According to hybrid DFT (HSE06), a Zn-vacancy complex in diamond cubic Si (space group Fd-3m) (charge -1, spin 1/2, about Cs symmetry, nucleus: Si with 3 Si at 2.35 to 2.39 Å and 1 Zn at 2.73 Å, 5.51 Å from the atom with the most spin) (remark: the isotropic part lacks core polarization) has a smallest-magnitude principal value of the ²⁹Si hyperfine tensor of -216 MHz, a ²⁹Si hyperfine parameter A<sub>2</sub> (principal values ordered by magnitude) of -217 MHz and a largest-magnitude principal value of the ²⁹Si hyperfine tensor of -278 MHz.
According to B3LYP-D4/C-PCM, the first intermediate in the aqueous cleavage of the Si-N bond of Si(NH2)3-NHSiH3 (a cluster model of silicon nitride) by HF with H3O⁺ (3 further explicit waters, etchant at 1 mol/L, its parts already together, associative path; at this point: adduct) has a Si–N(leaving group) distance of 1.717 Å, an interatomic distance between Si and F in the new bond of 1.706 Å and an angle θ between the newly formed bond and the bond to the leaving group (LG) of 92 °.